Simulation summary

bare α-Al2O3(0001), F atom (bonded to C, and to Al of the surface) of intact adsorbed CF4, coverage 0.73 per nm² by PBEsol ΔSCF on r2SCAN+rVV10 geometries (remark: its lab check passed, but had no case like this) → core-level F 1s binding energy (from the vacuum level of the adsorbate-free surface, calibrated to one measured line) 695.08 eV